Calculations on Ni7Ge2Si [I4/mmm, tetragonal] with r²SCAN yield a mean Bader charge (Ni) of -0.09 e, a mean Bader charge (Ge) of 0.10 e and a mean Bader charge (Si) of 0.43 e.
Calculations on Rb2PtBr2Cl4 [I4/mmm] with r2SCAN+rVV10 shifted to the HSE06 gap yield a refractive index at 589 nm (across c) of 2.02 and a refractive index at 589 nm (along c) of 2.20.